[DFT-HSE06] monoclinic BaSrTiTe2Se2 [P21] (remark: doubtful: the cell and its end members may not have kept one structure): BaSrTiSe4–BaSrTiTe4 mixing energy (P21/m endmembers as reference) = 4.454 meV per atom